Calculated properties

Task: estimate the r²SCAN result for Li on Rh's site at the top of the slip by 1/6[11-2] on (111) in Rh (space group Fm-3m) (remark: not checked against measurements).
Answer: segregation energy (on the site nearest the fault plane, negative if bound) -0.104 eV and change in the fault energy per 1% of sites (estimated for a dilute random solution) -6.7 mJ/m²

Q: What does PBEsol on r2SCAN geometries give for Cr on Ir's site at the coherent twin boundary on (111) in Ir (space group Fm-3m) (remark: not checked against measurements; this method finds another magnetic state)?
A: The segregation energy (on the site nearest the fault plane, negative if bound) is -0.109 eV and the segregation energy (on the lowest site near the fault, negative if bound) is -0.092 eV.